Computed values

Q: What does r2SCAN + spin-orbit coupling give for Sc2 Sr1 Te4 (Cmcm, no. 63)?
A: The valence spin splitting is 0.00 meV, the valence spin splitting coefficient α is 0.00 eV Å, the conduction spin splitting is 0.00 meV and the conduction spin splitting coefficient α is 0.00 eV Å.

Task: estimate the r2SCAN + spin-orbit coupling result for F5 K1 Th1 (C2/c, no. 15).
Answer: valence spin splitting 0.00 meV, valence spin splitting coefficient α 0.00 eV Å, conduction spin splitting 0.00 meV and conduction spin splitting coefficient α 0.00 eV Å

Task: estimate the r2SCAN + spin-orbit coupling result for In3 O12 Sb5 (I4̄3m, no. 217).
Answer: valence spin splitting 1 meV and conduction spin splitting 0.00 meV

Task: estimate the r2SCAN + spin-orbit coupling result for PtC₁₀N₂H₈Cl₄ (P1̄, no. 2).
Answer: valence spin splitting 0.00 meV, valence spin splitting coefficient α 0.00 eV Å, conduction spin splitting 0.00 meV and conduction spin splitting coefficient α 0.00 eV Å

Q: What does r2SCAN + spin-orbit coupling give for C₄H₄CuN₃O₃ (Pnma, no. 62)?
A: The valence spin splitting is 0.00 meV, the valence spin splitting coefficient α is 0.00 eV Å, the conduction spin splitting is 0.00 meV and the conduction spin splitting coefficient α is 0.00 eV Å.

Task: estimate the r2SCAN + spin-orbit coupling result for As1 O2 (Pc, no. 7).
Answer: valence spin splitting 0.00 meV and conduction spin splitting 16 meV

Task: estimate the r2SCAN + spin-orbit coupling result for K1 Nb3 O12 Te2 (Pbcm, no. 57).
Answer: valence spin splitting 0.00 meV, valence spin splitting coefficient α 0.00 eV Å, conduction spin splitting 0.00 meV and conduction spin splitting coefficient α 0.00 eV Å

Task: estimate the r2SCAN + spin-orbit coupling result for As2 Ba1 Sn1 (I4̄2d, no. 122).
Answer: valence spin splitting 0.00 meV, valence spin splitting coefficient α 0.09 eV Å and conduction spin splitting 13 meV

Q: What does r2SCAN + spin-orbit coupling give for F4 In2 Zn1 (I4/mmm, no. 139)?
A: The valence spin splitting is 0.00 meV, the valence spin splitting coefficient α is 0.00 eV Å, the conduction spin splitting is 0.00 meV and the conduction spin splitting coefficient α is 0.00 eV Å.

Q: What does r2SCAN + spin-orbit coupling give for ScAlO3 perovskite (Pnma)?
A: The valence spin splitting is 0.00 meV, the valence spin splitting coefficient α is 0.00 eV Å, the conduction spin splitting is 0.00 meV and the conduction spin splitting coefficient α is 0.00 eV Å.

Q: What does r2SCAN + spin-orbit coupling give for C₅H₁₅NO₇P₂ (P1̄, no. 2)?
A: The valence spin splitting is 0.00 meV, the valence spin splitting coefficient α is 0.00 eV Å, the conduction spin splitting is 0.00 meV and the conduction spin splitting coefficient α is 0.00 eV Å.

Task: estimate the r2SCAN + spin-orbit coupling result for Ca2 N1 Nb1 O3 (Cmc2₁, no. 36).
Answer: valence spin splitting 2 meV and conduction spin splitting 85 meV

Task: estimate the r2SCAN + spin-orbit coupling result for B1 S1 (P3̄m1, no. 164).
Answer: valence spin splitting 0.00 meV, valence spin splitting coefficient α 0.00 eV Å, conduction spin splitting 0.00 meV and conduction spin splitting coefficient α 0.00 eV Å

Q: What does r2SCAN + spin-orbit coupling give for C11H13NO (P21)?
A: The valence spin splitting is 0.00 meV and the conduction spin splitting is 0.00 meV.

Task: estimate the r2SCAN + spin-orbit coupling result for Ca1 H1 I1 S1 (P6₃mc, no. 186).
Answer: valence spin splitting 0.00 meV and conduction spin splitting 0.00 meV

Q: What does r2SCAN + spin-orbit coupling give for Au1 K1 Mg1 Te2 (Cmme, no. 67)?
A: The valence spin splitting is 0.00 meV, the valence spin splitting coefficient α is 0.00 eV Å, the conduction spin splitting is 0.00 meV and the conduction spin splitting coefficient α is 0.00 eV Å.